Computed values

compound; symmetry; method; magnetic moment [μB per atom]
tetragonal Ti4O5; I4/m, #87; r2SCAN+U; 0.00
SiOS; C2221; vdW-DF-cx; 0.00
orthorhombic TlAuTe; Pbca, #61; r2SCAN; 0.00
κ-Ga2O3; Pna21; r2SCAN; 0.00